Simulation summary

CrGe4 (P4/mmm) was studied in DFT (r2SCAN), where its V/N equals 17.6 Å^3/atom.

CsInPo2 (I4/mcm) was studied in r²SCAN+rVV10, where its net magnetization equals 0.00 μ_B/atom.